DFT results

compound  space group  method  average volume per atom [Å^3/atom]
Au6Bi3Te2Se  Cm  DFT-PBEsol  23.7